Calculated properties

Within r²SCAN, nickel at a Σ5 (001) twist grain boundary in face-centered cubic rhodium (on Rh sites, solute coverage 1.38 atoms/nm²) is found to have a min. Ni-Rh interatomic distance, d_min of 2.62 Å, a net Bader charge of the Ni solute atom of 0.23 e and an expansion normal to the boundary relative to the clean boundary of -0.03 Å.